DFT results

compound	system	functional	remark	result
metathesis reaction PtH(CH$_3$)(CO)$_2$ + SiH$_4$ → PtH$_2$(CO)$_2$ + SiH$_3$CH$_3$ in the gas phase	-	PBE0-D3(BJ)//ωB97X-D3(BJ)	not checked against measurements; DFT didn't confirm the whole path	relative enthalpy ΔH of the singlet TS in step 1 of 2 at 298 K (separated reactants as zero) 59.6 kJ/mol
gas-phase oxidative addition Ru(Me-amd)2(CO) + HI → RuH(Me-amd)2I(CO)	Me-amd: N,N'-dimethylacetamidinate	ωB97M-V//ωB97X-D3(BJ)	this method missed its lab check on activation energies	relative enthalpy ΔH of the singlet TS in step 2 of 2 at 298 K (separated reactants as zero) -59.0 kJ/mol